With r2SCAN+rVV10, we obtain for the cesium lead bismuth sulfide CsPbBiS3 (P3m1) a density of 6.14 g/cm³ and a cohesive energy of 3.45 eV/atom.
Calculations on K3SbS4 (I-43m) with HSE06 yield a calculated band gap of 3.36 eV.